Calculated properties

## zinc-blende GaAs in F4̄3m, Taᵢ
r2SCAN with HSE06 band edges results
transition level ε(2+/1+) measured from the VBM: 0.80 eV
transition level ε(2+/1+) measured down from the CBM: 0.55 eV
transition level ε(1+/0) measured from the VBM: 1.18 eV
transition level ε(1+/0) measured down from the CBM: 0.18 eV

## geikielite (MgTiO₃), N_O
r2SCAN with HSE06 band edges results
transition level ε(0/1−) measured from the VBM: 2.29 eV
transition level ε(0/1−) measured down from the CBM: 3.02 eV

## Al2(CN2)3 in R-3c, interstitial H
r2SCAN with HSE06 band edges results
transition level ε(1+/1−) measured from the VBM: 2.61 eV
transition level ε(1+/1−) measured down from the CBM: 1.56 eV

## Ag₂₅Bi₃O₁₈ in P3̄, V_Bi, Wyckoff 1b, (x, y, z) = (0, 0, 0.5)
r2SCAN with HSE06 band edges results
remark: further charges may be stable
transition level ε(1+/1−) measured from the VBM: 0.86 eV
transition level ε(1+/1−) measured down from the CBM: 0.23 eV

## Te₂SeO₇ in Pmn2₁, C_O, position 2a, x/a = 0, y/b = 0.66, z/c = 0.56
HSE06 results
transition level ε(2+/0) measured from the VBM: 1.98 eV
transition level ε(2+/0) measured down from the CBM: 2.57 eV
transition level ε(0/1−) measured from the VBM: 2.34 eV
transition level ε(0/1−) measured down from the CBM: 2.20 eV
transition level ε(1−/2−) measured from the VBM: 2.74 eV
transition level ε(1−/2−) measured down from the CBM: 1.81 eV

## α-Al₂O₃ in R3̄c, Ge_Al
PBE0 results
transition level ε(1+/1−) measured from the VBM: 5.98 eV

## AgGa2AsSe2 in I-4m2, Sr on Ag's site
r2SCAN+rVV10 with HSE06 band edges results
transition level ε(1+/0) measured from the VBM: 0.90 eV
transition level ε(1+/0) measured down from the CBM: 0.01 eV

## CdInSbTe in R3m, N_Te
r2SCAN+rVV10 with HSE06 band edges results
transition level ε(0/1−) measured from the VBM: 0.03 eV
transition level ε(0/1−) measured down from the CBM: 0.78 eV

## M-type LuTaO4 in C2/c, interstitial O
r2SCAN with HSE06 band edges results
remark: further charges may be stable
transition level ε(2+/1+) measured from the VBM: 0.48 eV
transition level ε(2+/1+) measured down from the CBM: 5.24 eV
transition level ε(1+/0) measured from the VBM: 0.87 eV
transition level ε(1+/0) measured down from the CBM: 4.85 eV
transition level ε(0/2−) measured from the VBM: 2.80 eV
transition level ε(0/2−) measured down from the CBM: 2.92 eV

## α-quartz SiO₂ in P3₂21, Cuᵢ–N_O
r2SCAN results
transition level ε(2+/1+) measured from the VBM: -0.11 eV
transition level ε(1+/0) measured from the VBM: 2.17 eV

## BeCN₂ in I4̄2d, Hᵢ
HSE06 results
transition level ε(1+/1−) measured from the VBM: 2.94 eV
transition level ε(1+/1−) measured down from the CBM: 2.87 eV

## Cd(CH₄N₂S)₂(SCN)₂·2H₂O in P1̄, V_O
HSE06 results
remark: further charges may be stable
transition level ε(2+/0) measured from the VBM: 0.79 eV
transition level ε(2+/0) measured down from the CBM: 3.94 eV